Computed values

When the (10-10) facet of hexagonal Ti2Ge in P-62m (film thickness 17.9 Å) is calculated with DFT (LDA), the workfunction is 3.66 eV.
When a thin film exposing the (100) face of Y5P4S (slab thickness ca. 9 Å, Miller indices {310} in the underlying cubic lattice, Sc substitution at the outermost Y positions) is calculated with hybrid DFT (HSE06), the workfunction is 3.64 eV.
We ran DFT-PBEsol on the (010) facet of orthorhombic Zn3CuAg2 in Cmmm (film thickness 12.6 Å) and found that its workfunction is 4.71 eV.
We ran DFT (r2SCAN) on a thin film exposing the (001) face of NiHfSc (film thickness ~8 Å, plane indexed on the ordered lattice, Lu replacing the outermost Sc atoms) and found that its workfunction is 2.98 eV.